Simulation summary

r²SCAN+rVV10 gives a C atom (in COS; bonded to O and S, and to Si of the surface) of reacted COS (inserted into a surface Si-Si bond) on OH/H-terminated Si(100)-(2×1) (one of each per dimer, all OH on the same side of the dimer row) (coverage 0.85 per nm²) (remark: the surface is metastable, as it has a lower form; other products may be lower) a bond length C-O of 1.33 Å, a bond length C-S of 1.64 Å, a bond length C-Si (to the surface) of 1.90 Å and a height above the adsorbate-free surface's top heavy atom of -0.2 Å.